First-principles data

Within r2SCAN+rVV10, MnZrTe3 (P21/m) is found to have an elastic stiffness C11 of 91.9 GPa, an elastic stiffness C12 of 40.0 GPa, an elastic stiffness C13 of 42.6 GPa, an elastic stiffness C22 of 105 GPa, an elastic stiffness C23 of 35.3 GPa and an elastic stiffness C33 of 124 GPa.